InGaZnO4 (amorphous, quench rate = 3 K/ps), O atom (bonded to 1 In, 1 Ga and 2 Zn at 1.86 to 2.23 Å), pristine structure from quench run 2 by HSE06 on r2SCAN geometries (remark: such values missed their lab check; a learned potential made the glass) -> ¹⁷O quadrupolar coupling constant C_Q 3.28 MHz